DFT results

Sc1 Si4 Te4 Zr3 (space group P4mm, No. 99) | DFT-PBEsol | shear modulus: 56 GPa | Young's modulus (Y): 140 GPa
Cd8 K16 O1 Te15 (space group Pmn21, No. 31) | r2SCAN+rVV10 | shear modulus: 7 GPa | Young's modulus (Y): 18 GPa